Relaxed structures from a DFT study of one triplet O2 molecule in amorphous ZrSiO4

They can include metastable forms, forms that only their symmetry keeps from distorting, and reference structures, such as a clean host or a free molecule. Many lattices were held, and may come from another functional. Learned potentials proposed many of the starting structures, and made any amorphous part.

A cell of the film with one added O2 (74 O, 18 Si and 18 Zr atoms, net moment 2 μB), relaxed in r2SCAN+rVV10:
110
Lattice="11.0825 0.2648 -0.0684 0.2659 10.9718 -0.0419 -0.0773 -0.031 11.6373" pbc="T T T"
Zr 0.287 10.781 0.006
O 0.803 8.062 0.347
O 4.594 3.55 0.779
O 9.775 4.024 0.754
O 1.28 5.112 0.801
Si 6.347 6.357 1.019
O 6.337 8.037 1.193
O 2.239 10.007 1.175
O 7.761 5.701 1.343
O 9.869 10.699 1.298
O 4.295 0.482 1.445
O 0.638 1.548 1.36
O 2.977 7.343 1.523
O 7.436 3.077 1.649
Zr 3.191 4.753 1.561
Si 1.78 8.446 1.564
Zr 5.742 2.005 1.651
Si 8.504 4.283 1.718
O 5.18 5.889 2.08
Si 3.412 10.683 2.138
O 2.318 3.192 2.447
Si 8.932 11.07 2.533
O 7.031 0.27 2.564
Si 1.393 1.928 2.785
O 0.98 8.673 2.929
O 3.737 9.341 3.052
O 9.081 4.59 3.219
Zr 4.349 7.375 3.227
O 2.336 0.641 3.274
O 9.24 1.438 3.271
O 5.109 2.63 3.394
O 3.003 5.695 3.502
O 0.55 4.899 3.726
O 9.836 7.202 3.662
O 8.965 9.84 3.689
Si 10.085 5.622 3.936
O 0.423 2.14 4.057
O 6.052 8.185 4.275
Zr 10.79 8.839 4.331
O 5.14 10.897 4.3
Zr 6.986 10.161 4.466
Si 10.181 1.653 4.559
Si 1.749 5.596 4.552
O 1.027 7.004 5.058
O 3.629 7.676 5.129
O 10.861 11.133 5.093
Zr 4.896 1.825 5.154
Zr 3.546 9.832 5.188
O 6.87 1.043 5.478
O 9.972 5.419 5.543
O 9.424 2.431 5.729
O 5.171 5.453 5.666
O 1.666 9.332 5.743
O 3.101 2.845 5.914
O 2.303 5.246 6.04
Zr 5.619 7.263 6.184
O 8.095 7.094 6.415
O 10.125 8.893 6.427
O 7.424 9.49 6.45
O 3.579 0.55 6.461
O 7.646 4.532 6.466
Si 8.791 5.601 6.589
O 4.815 9.183 6.598
Zr 7.694 2.571 6.73
O 5.606 2.953 6.699
Zr 2.037 7.336 6.832
Zr 4.093 4.438 6.992
Si 8.636 8.566 6.986
Si 2.706 1.775 7.132
Zr 0.376 10.512 7.117
O 1.22 1.177 7.305
O 3.75 6.644 7.626
O 9.481 5.598 8.045
O 6.04 7.475 8.172
O 1.541 9.032 8.165
O 9.728 0.418 8.271
O 0.942 6.349 8.269
O 3.299 2.583 8.413
Zr 5.689 9.537 8.391
O 8.587 2.674 8.507
O 8.621 8.63 8.596
O 6.381 0.229 8.921
Si 10.718 6.012 8.916
O 4.782 4.674 8.952
O 3.873 10.025 8.956
Si 9.279 1.52 9.392
Si 2.5 9.369 9.47
Zr 4.656 6.647 9.67
O 0.245 4.691 10.047
O 10.336 7.223 9.991
O 8 4.986 10.097
O 2.84 7.858 10.09
Si 9.348 8.549 10.06
O 5.586 8.568 10.32
O 1.69 10.414 10.349
Si 6.628 0.709 10.445
O 10.565 1.833 10.41
Zr 4.015 3.282 10.357
O 10.182 9.854 10.38
O 8.182 1.125 10.532
O 7.414 3.998 10.512
O 5.577 1.855 10.893
O 3.248 5.41 10.914
Zr 1.432 6.415 10.963
O 2.252 2.871 11.058
O 8.152 8.271 11.106
O 5.816 6.046 11.156
Si 6.683 8.859 11.482
O 6.752 10.48 11.524
Zr 0.344 3.235 11.606

A cell of the film with one added O2 (74 O, 18 Si and 18 Zr atoms, net moment 2 μB), relaxed in r2SCAN+rVV10:
110
Lattice="11.0825 0.2648 -0.0684 0.2659 10.9718 -0.0419 -0.0773 -0.031 11.6373" pbc="T T T"
Zr 0.28 10.823 -0.009
O 0.695 8.272 0.404
O 9.766 4.086 0.745
O 4.69 3.496 0.77
O 1.228 5.133 0.917
Si 6.331 6.282 0.902
O 6.303 7.96 1.11
O 2.227 10.144 1.154
O 9.875 10.747 1.284
O 4.311 0.534 1.429
O 0.631 1.632 1.375
O 7.731 5.683 1.358
Zr 3.208 4.64 1.482
O 2.852 7.465 1.461
Si 1.721 8.621 1.596
Zr 5.795 2.003 1.697
O 7.489 3.06 1.666
Si 8.512 4.298 1.742
O 5.106 5.873 1.928
Si 3.428 10.751 2.127
O 2.373 3.177 2.549
Si 8.952 11.082 2.534
O 7.049 0.272 2.555
Si 1.39 1.946 2.818
O 0.968 8.865 2.976
O 3.743 9.367 2.978
Zr 4.333 7.387 3.093
O 2.344 0.654 3.299
O 9.247 1.439 3.297
O 9.07 4.602 3.251
O 5.146 2.614 3.449
O 2.983 5.726 3.36
O 0.52 4.869 3.745
O 9.83 7.197 3.69
O 8.979 9.841 3.671
Si 10.072 5.619 3.997
O 0.423 2.136 4.097
O 6.075 8.192 4.188
O 5.149 10.883 4.267
Si 1.769 5.604 4.449
Zr 10.777 8.839 4.351
Zr 6.98 10.15 4.426
Si 10.177 1.653 4.591
O 1.06 7.011 4.963
O 3.657 7.653 5.006
Zr 3.524 9.795 5.13
O 10.857 11.141 5.135
Zr 4.926 1.793 5.206
O 6.866 1.018 5.513
O 9.958 5.446 5.615
O 5.207 5.456 5.646
O 9.404 2.44 5.745
O 1.665 9.305 5.744
O 2.382 5.229 5.9
Zr 5.667 7.285 6.099
O 3.133 2.759 6.2
O 8.082 7.082 6.433
O 10.065 8.923 6.413
O 7.339 9.435 6.428
O 3.703 0.446 6.457
O 7.66 4.523 6.523
O 4.739 9.088 6.567
O 5.633 2.964 6.728
Si 8.79 5.603 6.69
Zr 7.7 2.568 6.787
Zr 2.03 7.309 6.772
Zr 4.11 4.476 6.942
Si 8.59 8.567 6.981
Zr 0.338 10.464 7.151
Si 2.853 1.553 7.321
O 0.262 3.461 7.297
O 1.363 0.945 7.408
O 3.686 6.572 7.652
O 0.742 6.344 7.942
O 1.248 3.57 8.016
O 5.989 7.443 8.12
O 9.698 0.549 8.228
O 9.377 5.645 8.205
O 1.473 8.963 8.159
Zr 5.646 9.491 8.355
O 8.52 2.776 8.603
O 8.598 8.668 8.584
O 3.47 2.056 8.721
O 6.399 0.146 8.937
Si 10.722 6.123 8.914
O 3.827 9.962 8.913
O 4.592 4.575 8.979
Si 9.268 1.597 9.409
Si 2.442 9.342 9.439
Zr 4.58 6.595 9.679
O 10.452 7.39 9.946
Si 9.357 8.627 10.035
O 0.325 4.89 10.1
O 2.77 7.849 10.087
O 5.57 8.518 10.284
O 10.127 9.972 10.335
O 1.652 10.419 10.302
Si 6.671 0.643 10.45
O 10.578 1.919 10.396
Zr 4.079 3.111 10.365
O 8.205 1.119 10.547
O 5.654 1.803 10.919
O 5.937 5.932 11.005
O 3.258 5.558 11.071
O 8.18 8.245 11.074
O 2.307 3.045 11.241
Zr 1.423 6.524 11.196
Si 6.689 8.801 11.43
O 6.778 10.414 11.52
Zr 0.326 3.315 11.612

A cell of the film with one added O2 (74 O, 18 Si and 18 Zr atoms, net moment 2 μB), relaxed in r2SCAN+rVV10:
110
Lattice="11.0825 0.2648 -0.0684 0.2659 10.9718 -0.0419 -0.0773 -0.031 11.6373" pbc="T T T"
Zr 0.295 10.775 0.001
O 0.745 8.407 0.385
O 9.767 4.091 0.721
O 4.727 3.534 0.765
Si 6.295 6.255 0.868
O 1.223 5.104 0.96
O 6.321 7.929 1.029
O 9.989 6.896 1.156
O 2.26 10.205 1.177
O 9.844 10.841 1.26
O 0.631 1.653 1.404
O 7.662 5.608 1.362
O 4.298 0.603 1.452
Zr 3.207 4.617 1.51
O 2.814 7.478 1.494
O 9.429 7.935 1.473
Si 1.753 8.691 1.617
Zr 5.781 2.051 1.744
O 7.533 3.003 1.665
Si 8.52 4.268 1.737
O 5.069 5.901 1.91
Si 3.444 10.805 2.18
Si 8.914 11.131 2.514
O 7.013 0.322 2.55
O 2.381 3.182 2.618
Si 1.371 1.963 2.855
O 0.921 8.911 2.959
O 3.71 9.382 2.995
Zr 4.335 7.409 3.113
O 9.098 4.58 3.243
O 2.318 0.676 3.343
O 9.205 1.449 3.346
O 3.023 5.747 3.392
O 5.165 2.74 3.481
O 8.938 9.849 3.595
O 0.549 4.927 3.754
O 9.749 7.124 3.928
O 6.133 8.201 3.981
O 0.386 2.147 4.124
Si 10.087 5.538 4.079
O 5.088 11.027 4.157
Zr 10.683 8.845 4.284
Zr 6.92 10.202 4.408
Si 1.791 5.679 4.456
Si 10.168 1.615 4.622
O 1.136 7.126 4.9
O 3.81 7.745 5.106
Zr 3.618 9.841 5.148
O 10.87 11.075 5.096
Zr 4.866 1.877 5.218
O 6.779 1.012 5.559
O 10.053 5.221 5.68
O 5.278 5.597 5.717
O 9.405 2.323 5.832
O 2.388 5.321 5.915
Zr 6 7.379 5.949
O 1.856 9.396 5.949
O 7.719 9.304 6.114
O 5.288 9.396 6.243
O 3.102 2.878 6.262
O 10.329 8.802 6.367
O 3.643 0.529 6.477
O 7.685 4.458 6.509
O 8.257 6.956 6.474
O 5.605 3.017 6.737
Zr 7.659 2.514 6.815
Si 8.885 5.442 6.75
Zr 1.937 7.354 6.812
Si 8.834 8.464 6.876
Zr 4.118 4.609 6.958
Zr 0.363 10.502 7.142
Si 2.776 1.645 7.326
O 1.261 1.105 7.388
O 3.492 6.568 7.826
O 0.627 6.29 7.864
O 5.907 7.532 7.959
O 9.703 0.49 8.258
O 9.404 5.441 8.288
O 1.191 8.907 8.28
Zr 5.51 9.51 8.27
O 8.777 8.647 8.456
O 8.463 2.696 8.63
O 3.616 9.734 8.601
O 3.37 2.052 8.769
Si 10.744 6.03 8.934
O 6.596 11.043 8.908
O 4.557 4.569 8.998
Si 9.248 1.535 9.43
Si 2.294 9.294 9.428
Zr 4.447 6.595 9.725
O 10.444 7.301 9.984
Si 9.38 8.586 9.96
O 0.435 4.837 10.086
O 2.663 7.859 10.152
O 5.442 8.52 10.225
O 1.708 10.489 10.291
O 10.547 1.883 10.423
Zr 4.075 3.09 10.371
O 10.139 9.91 10.367
Si 6.631 0.593 10.457
O 8.174 1.026 10.542
O 8.075 8.22 10.839
O 5.634 1.779 10.904
O 5.9 5.921 10.968
O 3.217 5.598 11.113
O 2.339 3.054 11.333
Zr 1.368 6.54 11.281
Si 6.622 8.76 11.327
O 6.712 10.361 11.512
Zr 0.334 3.278 11.617

A cell of the film with one added O2 (74 O, 18 Si and 18 Zr atoms, net moment 2 μB), relaxed in r2SCAN+rVV10:
110
Lattice="11.0825 0.2648 -0.0684 0.2659 10.9718 -0.0419 -0.0773 -0.031 11.6373" pbc="T T T"
Zr 0.429 3.302 0.014
Zr 0.306 10.79 0.033
O 0.745 8.187 0.423
O 4.69 3.48 0.804
O 9.792 4.069 0.779
O 1.281 5.096 0.94
Si 6.368 6.285 0.971
O 6.339 7.966 1.165
O 2.242 10.084 1.205
O 9.905 10.697 1.325
O 0.655 1.592 1.417
O 7.766 5.675 1.422
O 4.326 0.488 1.472
O 2.91 7.406 1.493
Zr 3.237 4.633 1.558
Si 1.757 8.545 1.623
Zr 5.819 1.962 1.689
O 7.505 3.04 1.671
Si 8.535 4.273 1.776
O 5.146 5.861 1.994
Si 3.442 10.706 2.172
O 7.07 0.228 2.583
O 2.389 3.149 2.578
Si 8.972 11.037 2.569
Si 1.412 1.914 2.859
O 0.991 8.767 3.001
O 3.751 9.33 3.041
Zr 4.357 7.363 3.166
O 2.366 0.624 3.339
O 9.263 1.398 3.33
O 9.101 4.553 3.288
O 5.188 2.585 3.434
O 3.008 5.695 3.433
O 9.857 7.154 3.733
O 8.999 9.797 3.709
O 0.55 4.828 3.813
Si 10.094 5.576 4.042
O 0.438 2.096 4.133
O 6.081 8.147 4.255
O 5.171 10.844 4.307
Zr 10.805 8.796 4.391
Si 1.793 5.568 4.523
Zr 7.008 10.108 4.47
Si 10.191 1.613 4.627
O 1.075 6.97 5.036
O 3.668 7.625 5.076
Zr 4.961 1.768 5.191
Zr 3.549 9.782 5.197
O 10.87 11.1 5.171
O 6.902 0.983 5.522
O 5.224 5.396 5.707
O 9.961 5.407 5.657
O 9.424 2.4 5.786
O 1.684 9.276 5.78
O 2.415 5.21 5.975
O 3.155 2.742 6.05
Zr 5.648 7.229 6.17
O 3.746 0.454 6.515
O 8.088 7.053 6.473
O 10.09 8.883 6.459
O 7.368 9.42 6.476
O 7.671 4.483 6.576
O 4.749 9.068 6.631
O 5.646 2.904 6.749
Si 8.792 5.573 6.728
Zr 7.713 2.523 6.822
Zr 2.072 7.28 6.828
O 0.623 3.431 6.951
Zr 4.131 4.396 7.006
Si 8.609 8.534 7.023
Si 2.839 1.614 7.242
Zr 0.367 10.432 7.187
O 1.385 0.932 7.378
O 3.748 6.554 7.677
O 0.048 3.215 8.011
O 0.81 6.284 8.019
O 9.395 5.631 8.236
O 6.03 7.431 8.175
O 1.527 8.943 8.204
O 9.736 0.52 8.274
Zr 5.678 9.485 8.396
O 3.369 2.368 8.572
O 8.498 2.718 8.649
O 8.62 8.639 8.629
O 6.419 0.155 8.944
Si 10.749 6.068 8.949
O 4.737 4.601 9.004
O 3.869 9.971 8.983
Si 9.276 1.557 9.455
Si 2.491 9.319 9.491
Zr 4.659 6.586 9.706
O 10.467 7.338 9.981
O 0.357 4.839 10.137
O 2.829 7.816 10.126
Si 9.388 8.591 10.074
O 5.613 8.507 10.325
Zr 4.07 3.197 10.398
O 10.174 9.93 10.369
O 1.688 10.385 10.357
Si 6.663 0.649 10.463
O 10.579 1.876 10.453
O 8.208 1.082 10.591
O 5.627 1.809 10.901
O 3.299 5.448 11.054
O 5.969 5.932 11.077
O 8.21 8.257 11.13
O 2.305 2.957 11.227
Zr 1.467 6.463 11.188
Si 6.716 8.807 11.479
O 6.761 10.426 11.544

A cell of the film with one added O2 (74 O, 18 Si and 18 Zr atoms, net moment 2 μB), relaxed in r2SCAN+rVV10:
110
Lattice="11.0825 0.2648 -0.0684 0.2659 10.9718 -0.0419 -0.0773 -0.031 11.6373" pbc="T T T"
Zr 0.393 3.324 -0.007
Zr 11.292 11.029 -0.044
O 0.693 8.196 0.413
O 9.764 4.123 0.731
O 4.71 3.567 0.752
O 1.204 5.159 0.932
Si 6.324 6.335 0.941
O 6.291 8.016 1.136
O 2.207 10.117 1.167
O 9.836 10.721 1.323
O 4.276 0.556 1.431
O 0.623 1.615 1.375
O 7.722 5.712 1.383
Zr 3.181 4.648 1.51
O 2.883 7.445 1.462
Zr 5.813 2.003 1.643
O 7.501 3.066 1.618
Si 1.726 8.575 1.59
Si 8.502 4.317 1.729
O 5.104 5.905 1.962
Si 3.407 10.745 2.131
O 7 0.279 2.556
O 2.357 3.174 2.557
Si 8.895 11.08 2.557
Si 1.373 1.941 2.824
O 0.953 8.818 2.962
O 3.728 9.372 2.999
Zr 4.313 7.393 3.139
O 9.064 4.577 3.245
O 2.319 0.649 3.304
O 9.19 1.449 3.296
O 5.185 2.675 3.367
O 2.966 5.729 3.403
O 9.796 7.173 3.695
O 8.915 9.834 3.684
O 0.51 4.865 3.752
Si 10.056 5.597 4.001
O 0.383 2.134 4.082
O 6.041 8.181 4.212
Zr 10.734 8.826 4.322
O 5.117 10.934 4.251
Si 1.743 5.602 4.479
Zr 6.94 10.155 4.475
Si 10.136 1.657 4.58
O 1.031 7.023 4.962
Zr 4.897 1.86 5.114
O 3.63 7.693 5.068
Zr 3.518 9.864 5.144
O 10.812 11.123 5.079
O 6.845 1.035 5.496
O 9.952 5.403 5.616
O 5.174 5.457 5.649
O 1.669 9.35 5.744
O 9.387 2.416 5.768
O 3.094 2.877 5.776
O 2.321 5.266 5.956
Zr 5.605 7.271 6.12
O 3.562 0.596 6.441
O 8.09 7.067 6.445
O 10.093 8.91 6.39
O 7.408 9.466 6.432
O 7.628 4.514 6.508
O 4.842 9.232 6.501
O 5.572 2.956 6.703
Si 8.777 5.576 6.682
Zr 7.653 2.563 6.773
Zr 2 7.32 6.762
Si 2.653 1.851 7.012
Zr 4.049 4.456 6.975
Si 8.621 8.551 6.971
Zr 0.345 10.518 7.077
O 1.185 1.205 7.199
O 3.703 6.616 7.622
O 0.75 6.313 7.967
O 5.983 7.508 8.129
O 1.377 8.949 8.127
O 9.381 5.563 8.191
O 9.745 0.48 8.264
O 3.179 2.773 8.264
Zr 5.616 9.531 8.346
O 8.52 2.712 8.576
O 8.635 8.624 8.576
O 3.735 9.845 8.838
O 6.324 0.211 8.94
Si 10.722 6.043 8.901
O 4.754 4.664 8.98
Si 9.288 1.56 9.399
Si 2.368 9.221 9.402
Zr 4.614 6.634 9.667
O 2.254 1.146 9.82
O 10.411 7.288 9.976
O 2.73 7.749 10.037
Si 9.335 8.555 10.044
O 0.35 4.794 10.057
O 5.525 8.576 10.301
Si 6.662 0.705 10.442
O 3.364 1.044 10.355
O 10.588 1.875 10.41
Zr 4.084 3.315 10.408
O 10.082 9.899 10.393
O 1.559 10.188 10.36
O 8.225 1.079 10.533
O 5.726 1.939 10.9
O 3.279 5.499 11.024
O 5.93 5.999 11.042
O 8.119 8.242 11.062
Zr 1.396 6.47 11.161
O 2.321 3.173 11.358
Si 6.654 8.848 11.44
O 6.74 10.471 11.512

A cell of the film with one added O2 (74 O, 18 Si and 18 Zr atoms, net moment 2 μB), relaxed in r2SCAN+rVV10:
110
Lattice="11.027 0.1144 0.3811 0.112 11.259 0.0168 0.3667 0.0094 11.611" pbc="T T T"
Zr 6.857 9.54 0.323
Zr 1.814 8.169 0.53
O 3.111 1.892 0.837
Si 8.859 4.547 0.766
Zr 9.832 7.777 0.814
O 6.312 1.73 0.93
Zr 10.137 1.753 1.029
O 2.216 4.199 1.005
O 3.675 7.17 1.077
O 4.964 9.996 1.129
O 7.43 4.874 1.437
Zr 3.417 11.06 1.442
O 0.633 6.538 1.479
O 7.928 8.373 1.572
O 0.121 0.29 1.817
O 10.066 3.926 1.758
O 11.11 9.073 1.973
O 7.199 10.713 2.093
Si 7.039 1.061 2.181
O 2.672 9.384 2.224
Zr 0.596 4.826 2.381
O 8.579 1.568 2.492
O 5.139 4.307 2.477
Zr 3.472 3.271 2.608
Si 6.418 5.309 2.629
O 5.902 6.849 2.681
Zr 4.335 8.181 2.815
O 4.067 1.129 2.932
Si 10.968 10.277 3.033
O 1.356 2.841 3.067
O 2.496 5.047 3.442
O 9.391 10.231 3.489
O 8.939 7.304 3.623
Zr 7.651 8.95 3.63
O 6.503 1.421 3.727
O 5.484 9.411 3.86
O 7.372 5.102 3.967
O 0.748 10.006 4.066
Si 4.946 1.395 4.28
O 10.128 5.062 4.322
O 3.29 7.445 4.284
Si 8.702 5.935 4.427
Zr 8.723 0.724 4.538
Si 0.907 2.196 4.518
O 10.487 1.621 4.681
O 4.434 2.891 4.666
Si 2.769 5.995 4.744
O 2.157 1.253 4.94
O 7.457 10.49 5.205
O 1.272 6.16 5.412
O 6.962 8.006 5.371
O 4.719 0.399 5.502
O 0.781 3.368 5.636
Si 0.281 9.965 5.637
O 3.848 5.34 5.727
Zr 5.679 9.637 5.962
O 8.676 6.051 6.062
O 9.802 10.664 6.074
O 0.306 8.458 6.194
O 8.156 1.484 6.287
Zr 10.438 4.84 6.532
Zr 2.802 0.376 6.595
O 1.136 10.895 6.622
Zr 4.657 3.824 6.656
O 3.706 9.796 6.691
Si 0.965 7.111 6.766
O 6.569 3.401 6.872
Zr 7.384 7.277 7.289
Si 7.916 2.671 7.371
O 5.483 8.1 7.444
O 9.172 3.66 7.452
O 2.354 7.219 7.52
O 3.579 2.243 7.556
Zr 8.444 10.878 7.587
O 6.325 10.91 7.715
O 10.866 6.286 7.826
O 8.22 8.909 7.847
O 4.754 4.694 8.419
Zr 3.63 8.47 8.398
O 7.88 1.675 8.677
O 0.725 3.823 8.707
O 6.994 6.007 8.79
O 1.994 9.558 8.913
O 9.824 10.904 8.975
O 2.494 0.758 9.202
Si 3.631 1.938 9.168
Si 5.774 11.028 9.252
O 5.089 1.312 9.544
Si 5.934 5.014 9.497
O 4.622 9.99 9.469
O 0.839 4.653 9.6
O 6.648 3.674 10.047
Si 1.976 10.691 10.007
O 3.259 3.146 10.149
O 7.021 10.998 10.321
O 3.577 7.667 10.362
Si 9.979 10.759 10.542
O 0.478 11.045 10.559
Zr 7.484 2.055 10.68
O 5.236 5.633 10.833
O 0.737 7.98 10.871
Si 4.844 7.126 11.248
O 6.181 8.031 11.206
O 9.344 9.401 11.168
O 9.157 0.731 11.386
O 1.078 2.363 11.37
O 2.705 10.321 11.423
O 9.069 3.21 11.458
Si 2.546 2.942 11.598
O 9.751 5.951 11.788

A cell of the film with one added O2 (74 O, 18 Si and 18 Zr atoms, net moment 2 μB), relaxed in r2SCAN+rVV10:
110
Lattice="11.027 0.1144 0.3811 0.112 11.259 0.0168 0.3667 0.0094 11.611" pbc="T T T"
Zr 6.853 9.539 0.312
Zr 1.811 8.16 0.527
O 3.113 1.89 0.816
Si 8.861 4.541 0.773
Zr 9.828 7.769 0.813
O 6.31 1.729 0.925
Zr 10.136 1.744 1.041
O 2.224 4.199 0.999
O 3.68 7.164 1.074
O 4.96 9.994 1.119
O 7.436 4.88 1.446
Zr 3.413 11.057 1.432
O 0.637 6.53 1.476
O 7.918 8.369 1.558
O 0.122 0.275 1.826
O 10.061 3.914 1.768
O 11.107 9.061 1.971
O 7.191 10.709 2.087
Si 7.03 1.058 2.179
O 2.669 9.382 2.219
Zr 0.597 4.819 2.375
O 8.571 1.56 2.493
O 5.144 4.315 2.485
Zr 3.476 3.272 2.595
Si 6.423 5.316 2.639
O 5.909 6.857 2.688
Zr 4.329 8.18 2.811
O 4.061 1.127 2.921
Si 10.966 10.258 3.038
O 1.358 2.828 3.055
O 2.491 5.038 3.44
O 9.385 10.219 3.482
O 8.944 7.309 3.6
Zr 7.639 8.942 3.615
O 6.492 1.419 3.722
O 5.472 9.412 3.856
O 7.378 5.114 3.979
O 0.735 9.96 4.075
Si 4.934 1.391 4.274
O 10.134 5.067 4.311
O 3.281 7.441 4.275
Si 8.714 5.949 4.421
Zr 8.719 0.708 4.531
Si 0.903 2.18 4.502
O 10.483 1.605 4.671
O 4.415 2.885 4.657
Si 2.764 5.991 4.738
O 2.145 1.229 4.929
O 7.449 10.483 5.19
O 1.269 6.155 5.41
O 6.958 8.001 5.361
O 4.709 0.396 5.497
O 0.777 3.354 5.62
O 3.846 5.339 5.719
Zr 5.677 9.636 5.956
Si 11.295 10.041 6.029
O 8.71 6.089 6.055
O 9.794 10.64 6.075
O 0.283 8.425 6.23
O 8.152 1.464 6.282
Zr 10.445 4.838 6.516
Zr 2.789 0.361 6.587
Zr 4.636 3.815 6.65
O 1.129 10.866 6.62
O 3.706 9.79 6.688
Si 0.977 7.084 6.785
O 6.54 3.368 6.851
Si 7.899 2.662 7.349
Zr 7.383 7.276 7.279
O 9.134 3.677 7.391
O 5.485 8.102 7.439
O 3.55 2.236 7.546
O 2.379 7.214 7.508
Zr 8.443 10.874 7.591
O 6.324 10.914 7.708
O 8.213 8.906 7.85
O 10.922 6.217 7.863
O 4.753 4.675 8.415
Zr 3.639 8.469 8.398
O 0.527 3.337 8.625
O 7.889 1.686 8.67
O 6.989 5.997 8.773
O 1.995 9.547 8.909
O 11.054 2.334 9.017
O 9.821 10.896 8.977
O 2.497 0.745 9.206
Si 3.618 1.937 9.159
Si 5.77 11.038 9.245
O 5.082 1.322 9.528
Si 5.933 5.007 9.489
O 4.624 9.993 9.468
O 6.651 3.673 10.047
Si 1.975 10.678 10.005
O 3.226 3.151 10.128
O 7.019 11.01 10.313
O 3.576 7.665 10.361
Si 9.98 10.752 10.544
O 0.48 11.035 10.559
Zr 7.489 2.054 10.677
O 5.235 5.631 10.822
O 0.732 7.977 10.871
Si 4.845 7.122 11.242
O 6.181 8.029 11.196
O 9.34 9.396 11.165
O 9.16 0.726 11.388
O 1.067 2.372 11.381
O 2.703 10.309 11.42
O 9.065 3.203 11.467
Si 2.541 2.944 11.589
O 9.763 5.938 11.788

A cell of the film with one added O2 (74 O, 18 Si and 18 Zr atoms, net moment 2 μB), relaxed in r2SCAN+rVV10:
110
Lattice="11.027 0.1144 0.3811 0.112 11.259 0.0168 0.3667 0.0094 11.611" pbc="T T T"
Zr 6.888 9.586 0.281
O 2.751 1.527 0.441
O 5.679 3.84 0.542
Zr 1.853 8.112 0.487
O 4.563 3.343 0.674
O 6.343 1.46 0.812
Zr 9.857 7.775 0.772
Si 8.808 4.564 0.9
Zr 10.11 1.749 1.035
O 2.159 4.037 1.023
O 3.811 7.155 1.069
O 4.98 10.005 1.111
O 0.66 6.501 1.438
Zr 3.375 11.058 1.371
O 7.984 8.385 1.481
O 7.482 4.992 1.72
O 0.115 0.278 1.806
O 10.011 3.889 1.852
O 11.137 9.052 1.932
O 7.218 10.628 2.136
Si 7.017 0.974 2.167
O 2.664 9.359 2.195
Zr 0.552 4.814 2.372
O 8.537 1.522 2.482
Zr 3.502 3.533 2.723
O 3.955 1.294 2.792
O 6.119 7.125 2.825
Zr 4.337 8.265 2.808
O 5.12 4.693 2.859
Si 6.497 5.542 2.895
Si 10.985 10.238 3.013
O 1.422 2.944 3.173
O 2.445 5.214 3.398
O 9.411 10.207 3.466
O 6.387 1.434 3.624
O 9.029 7.354 3.581
Zr 7.634 8.931 3.558
O 5.448 9.494 3.866
O 0.744 9.936 4.065
Si 4.834 1.407 4.176
O 7.419 5.288 4.231
O 3.344 7.515 4.321
O 10.18 5.094 4.37
Zr 8.768 0.704 4.516
Si 8.832 6.067 4.513
Si 0.933 2.215 4.566
O 4.38 2.905 4.643
O 10.523 1.647 4.657
Si 2.752 6.091 4.753
O 2.164 1.242 4.946
O 7.46 10.55 5.149
O 4.656 0.408 5.404
O 1.256 6.227 5.417
O 7.025 8.073 5.364
Si 0.283 9.93 5.644
O 0.802 3.342 5.736
O 3.786 5.314 5.688
Zr 5.704 9.7 5.928
O 8.912 6.281 6.131
O 9.813 10.661 6.062
O 8.2 1.528 6.241
Zr 2.808 0.371 6.605
Zr 4.634 3.83 6.64
Zr 10.509 4.872 6.591
O 1.152 10.872 6.602
O 11.303 8.564 6.669
O 3.749 9.823 6.7
O 6.538 3.375 6.84
Si 1.013 7.122 6.825
Si 7.92 2.707 7.322
Zr 7.454 7.377 7.272
O 9.133 3.747 7.412
O 5.538 8.152 7.423
O 2.458 7.245 7.457
O 3.605 2.241 7.564
Zr 8.473 10.945 7.588
O 6.326 10.996 7.662
O 8.237 8.999 7.912
O 11.046 6.205 7.958
O 4.775 4.796 8.343
Zr 3.7 8.483 8.382
O 7.944 1.699 8.629
O 7.089 6.029 8.695
O 2.025 9.533 8.869
O 9.908 10.962 8.923
O 2.537 0.717 9.188
Si 3.63 1.939 9.183
Si 5.797 11.066 9.21
Si 6.005 5.057 9.372
O 4.663 10.016 9.46
O 5.113 1.348 9.561
O 6.697 3.672 9.845
Si 2.018 10.641 9.988
O 3.157 3.18 10.084
O 7.09 11.011 10.22
O 3.63 7.654 10.348
Si 10.042 10.786 10.489
O 0.536 11.043 10.547
Zr 7.499 2.043 10.616
O 5.353 5.69 10.725
O 0.775 7.938 10.829
O 6.249 8.077 11.139
O 9.39 9.443 11.118
O 0.84 2.557 11.223
Si 4.927 7.156 11.21
O 9.209 0.783 11.3
O 2.716 10.156 11.384
Si 2.387 2.866 11.504
O 8.89 3.244 11.606
O 9.73 5.918 11.845
